1. CrIr₃ [Pm3̄m, No. 221], +1.5% [111] uniaxial strain, lateral dimensions fixed: TPSS theoretical band-gap energy 0.00 eV